With r2SCAN+rVV10//rev-vdW-DF2, we obtain for the dissociation of adsorbed N2H4 into adsorbed NH2NH and H on Ru(10-11) (remark: not checked against measurements) a reaction energy (each species adsorbed separately) of -1.00 eV. Calculations on ring opening of adsorbed cyclo[CCCHCHCHCH] to CHCHCHCHCC* on Mo(111) with RPBE//rev-vdW-DF2 (remark: not checked against measurements) yield a reaction energy (each species adsorbed separately) of -0.24 eV.